Computed values

MACE-MPA-0 (machine-learned potential) gives a free-standing 2D crystal of ordered W₀.₇₅Mo₀.₂₅S₂ (-2% in-plane uniaxial strain perpendicular to the shortest lattice vector) an energy relative to the unstrained cell of 5.453 meV/atom and a uniaxial stress, positive in tension of -3.014 N/m. SevenNet-0+D3(BJ) (machine-learned potential) gives TiSi₃O₈ (C2/m) ((010) in-plane biaxial strain of +0.75%) an energy relative to the unstrained cell of 1.403 meV/atom and a mean in-plane stress, positive in tension of 3.433 GPa.